crystal	symmetry	functional	Pu magnetic moment [Bohr magnetons]	O magnetic moment [Bohr magnetons]
BaPu2O4	Fd-3m	DFT (r2SCAN)	4.40	-0.04